Simulation summary

When interstitial Rh in zinc-blende GaAs [F-43m] (charge -1) is calculated with r²SCAN (remark: such values missed their lab check, which had only other elements; one k-point can split like atoms by about 0.3 eV), the mean initial-state Ga 2p binding energy shift of 3 atoms at 2.5 Å from the defect centre, relative to the pristine crystal is -0.59 eV, the mean initial-state Ga 2p binding energy shift of 3 atoms at 3.3 Å from the defect centre, relative to the pristine crystal is -0.34 eV and the ΔE_B(Ga 2p) w.r.t. perfect bulk (initial-state approx., 1 atom, 4.2 Å from defect center) is -0.20 eV.